Compound, Symmetry, Case, Method, Electron work function [eV]
cubic RhTe₂(001), "Pa3̄, #205", 9.6 Å thick, r2SCAN, 4.6